First-principles data

UPtGe in P6$_3$/mmc, no. 194
functional: r2SCAN meta-GGA
ΔH$_f$: -0.85 eV atom⁻¹

KCrN$_2$F$_4$ in I$\bar{4}$m2, no. 119
functional: r2SCAN+U
ΔH$_f$: -2.11 eV atom⁻¹

NaCrF$_3$ in Pnma, no. 62
functional: r2SCAN meta-GGA
ΔH$_f$: -2.81 eV atom⁻¹

Rb$_5$Nb$_4$VO$_{15}$ in P4, no. 75
functional: r2SCAN+rVV10
ΔH$_f$: -2.69 eV atom⁻¹

Fe$_2$OF$_3$ in P$\bar{1}$, no. 2
functional: r2SCAN+U
ΔH$_f$: -2.30 eV atom⁻¹

Mg$_5$Tl in R3, no. 146
functional: r2SCAN meta-GGA
ΔH$_f$: 0.02 eV atom⁻¹

CsLiPbO$_3$ in P2$_1$/m, no. 11
functional: r2SCAN+rVV10
ΔH$_f$: -1.52 eV atom⁻¹

YMnO$_3$ in Cc, no. 9
functional: r2SCAN+U+rVV10
ΔH$_f$: -2.98 eV atom⁻¹

TaPt in Pmma, no. 51
functional: DFT (PBE)
ΔH$_f$: -0.62 eV atom⁻¹

YMnAsN in Pmmn, no. 59
functional: r2SCAN meta-GGA
ΔH$_f$: -0.88 eV atom⁻¹

UIr$_2$Si$_2$ in P4/nmm, no. 129
functional: DFT (PBE)
ΔH$_f$: -0.80 eV atom⁻¹

vimsite (CaH$_4$B$_2$O$_6$)
functional: r2SCAN+rVV10
ΔH$_f$: -2.11 eV atom⁻¹

TlSH in Cmcm, no. 63
functional: r2SCANh
ΔH$_f$: -0.30 eV atom⁻¹

Ca$_2$MnSnO$_6$ in P2$_1$/c, no. 14
functional: r2SCAN+U
ΔH$_f$: -2.55 eV atom⁻¹

SrSiN$_2$ in P2$_1$/c, no. 14
functional: r2SCAN meta-GGA
ΔH$_f$: -1.39 eV atom⁻¹

LiFeTcO$_4$ in Imma, no. 74
functional: HSE06 hybrid DFT
ΔH$_f$: -1.78 eV atom⁻¹